According to r2SCAN+rVV10, a 5-layer stack of WS2 in AbA BcB CbC BcB CaC stacking (registry given bottom first, anions in caps) (remark: not checked against measurements) has a mean electrostatic potential at layer 2's atoms minus layer 1's (from the bottom) of -47.1 mV, an electron transfer upward from layer 1 to layer 2 of 1.66 ×10¹² cm⁻², a mean electrostatic potential at layer 3's atoms minus layer 2's (from the bottom) of -0.3 mV, an electron transfer upward from layer 2 to layer 3 of -0.02 ×10¹² cm⁻², a mean electrostatic potential at layer 4's atoms minus layer 3's (from the bottom) of 0.0 mV and an electron transfer upward from layer 3 to layer 4 of -0.03 ×10¹² cm⁻². According to rev-vdW-DF2, a stack of α-In2Se3 (fourfold side down), α-In2Se3 (fourfold side up) and α-In2Se3 (fourfold side down) (bottom to top) in AbBcA CaBbC AbBcA stacking (registry given bottom first, anions in caps) (remark: not checked against measurements) has a mean electrostatic potential at layer 2's atoms minus layer 1's (from the bottom) of 5.2 mV and a mean electrostatic potential at layer 3's atoms minus layer 2's (from the bottom) of -15.3 mV. At the optB86b-vdW level, a 3-layer stack of MoSi2N4 in AbBcBbA CaAbAaC AbBcBbA stacking (registry given bottom first, anions in caps) (remark: not checked against measurements) shows a mean electrostatic potential at layer 2's atoms minus layer 1's (from the bottom) of -130.2 mV and a mean electrostatic potential at layer 3's atoms minus layer 2's (from the bottom) of 130.2 mV. At the r2SCAN+rVV10 level, a 4-layer stack of H-MoTe2 in AbA CaC AbA BaB stacking (registry given bottom first, anions in caps) (remark: not checked against measurements) shows a mean electrostatic potential at layer 2's atoms minus layer 1's (from the bottom) of 55.0 mV, an electron transfer upward from layer 1 to layer 2 of -1.64 ×10¹² cm⁻², a mean electrostatic potential at layer 3's atoms minus layer 2's (from the bottom) of -49.0 mV, an electron transfer upward from layer 2 to layer 3 of 1.57 ×10¹² cm⁻², a mean electrostatic potential at layer 4's atoms minus layer 3's (from the bottom) of -7.8 mV and an electron transfer upward from layer 3 to layer 4 of 0.11 ×10¹² cm⁻². According to DFT (LDA), a 5-layer stack of WSe2 in AbA BcB CbC BcB CaC stacking (registry given bottom first, anions in caps) (remark: not checked against measurements) has a mean electrostatic potential at layer 2's atoms minus layer 1's (from the bottom) of -50.7 mV, a mean electrostatic potential at layer 3's atoms minus layer 2's (from the bottom) of -1.5 mV, a mean electrostatic potential at layer 4's atoms minus layer 3's (from the bottom) of -1.0 mV and a mean electrostatic potential at layer 5's atoms minus layer 4's (from the bottom) of -76.6 mV. At the rev-vdW-DF2 level, multilayer MoS2 with 5 layers in AbA–BcB–AbA–BcB–AbA registry (registry given bottom first, anions in caps) (remark: not checked against measurements) shows a mean electrostatic potential at layer 2's atoms minus layer 1's (from the bottom) of -51.2 mV, a mean electrostatic potential at layer 3's atoms minus layer 2's (from the bottom) of 60.2 mV, a mean electrostatic potential at layer 4's atoms minus layer 3's (from the bottom) of -60.2 mV and a mean electrostatic potential at layer 5's atoms minus layer 4's (from the bottom) of 51.2 mV. According to rev-vdW-DF2 with spin-orbit coupling, a 4-layer stack of BN in Ab Ba Ab Ba stacking (sites lettered from the bottom, anions in capitals) (remark: not checked against measurements) has a mean electrostatic potential at layer 2's atoms minus layer 1's (from the bottom) of 28.6 mV, a mean electrostatic potential at layer 3's atoms minus layer 2's (from the bottom) of 0.0 mV and a mean electrostatic potential at layer 4's atoms minus layer 3's (from the bottom) of -28.6 mV. According to rev-vdW-DF2, a stack of α-In2Se3-type Ga2Se3 (fourfold side up), α-In2Se3-type Ga2Se3 (fourfold side down) and α-In2Se3-type Ga2Se3 (fourfold side down) (bottom to top) in AcBbA BcCaB CaAbC stacking (registry given bottom first, anions in caps) (remark: not checked against measurements; rough, as the gap is nearly or fully closed) has a mean electrostatic potential at layer 2's atoms minus layer 1's (from the bottom) of 87.6 mV and a mean electrostatic potential at layer 3's atoms minus layer 2's (from the bottom) of -808.7 mV. According to r2SCAN+rVV10, a 3-layer stack of GaSe in AbbA BccB CbbC stacking (registry given bottom first, anions in caps) (remark: not checked against measurements) has a mean electrostatic potential at layer 2's atoms minus layer 1's (from the bottom) of -11.7 mV, an electron transfer upward from layer 1 to layer 2 of 0.62 ×10¹² cm⁻², a mean electrostatic potential at layer 3's atoms minus layer 2's (from the bottom) of -7.2 mV and an electron transfer upward from layer 2 to layer 3 of 0.04 ×10¹² cm⁻². According to DFT (LDA), a 3-layer stack of InSe in AbbA CaaC AccA stacking (sites lettered from the bottom, anions in capitals) (remark: not checked against measurements) has a mean electrostatic potential at layer 2's atoms minus layer 1's (from the bottom) of 31.5 mV and a mean electrostatic potential at layer 3's atoms minus layer 2's (from the bottom) of -19.8 mV. At the r2SCAN+rVV10 level, a 4-layer stack of GaS in AbbA BccB CaaC AbbA stacking (registry given bottom first, anions in caps) (remark: not checked against measurements) shows a mean electrostatic potential at layer 2's atoms minus layer 1's (from the bottom) of -4.2 mV, an electron transfer upward from layer 1 to layer 2 of 0.49 ×10¹² cm⁻², a mean electrostatic potential at layer 3's atoms minus layer 2's (from the bottom) of -10.4 mV, an electron transfer upward from layer 2 to layer 3 of 0.51 ×10¹² cm⁻², a mean electrostatic potential at layer 4's atoms minus layer 3's (from the bottom) of -16.6 mV and an electron transfer upward from layer 3 to layer 4 of 0.54 ×10¹² cm⁻².